Calculated properties

With r2SCAN, we obtain for boron hopping between interstitial positions in Nb₄N₃ (space group I4/mmm, #139) (on the way B takes a site of N and pushes that atom out, at the highest saddle for diffusion within the (001) plane, B next to 6 Nb, host N displaced off the lattice sites) a d_min(B-Nb) of 2.01 Å, a d(B–nearest occupied ideal Nb site) of 1.48 Å, an off-centre distance of B from the nearest N vacancy site of 1.5 Å and a B jump distance of 3.06 Å.